- Ba3Hf2O9V in C2/m: r2SCAN+U shifted to the HSE06 gap optical absorption edge at 1 μm⁻¹ (direct transitions only) 4.06 eV, calculated onset energy in excess of the band gap Eg 1.36 eV, optical absorption edge at 10 μm⁻¹ (direct transitions only) 4.41 eV, linear absorption coefficient (direct transitions, 589 nm) 0.00 per μm, photovoltaic efficiency limit of a 0.5 μm film from direct optical transitions 0.4 %
- SnSbO4 in Cmmm: DFT (r2SCAN) Vzz at the Sn nucleus 6.69 ×10²¹ V/m², EFG asymmetry (Sn) 0.64